compound  system  method  remark  E$_{des}$ of the gaseous product [eV]
α-cristobalite SiO2(101) with 4.9 single silanols per nm²  etch step (*O)3SiF + HF(g) + NH3(g) → (*O)2SiF2 + *OH + NH3(g) (HF breaking the Si-O back bond, with NH3 as the proton's relay), 1.63 nm² cell  HSE06-D3(BJ)//r2SCAN+rVV10  not checked against measurements; a better way to the gas may need less  0.62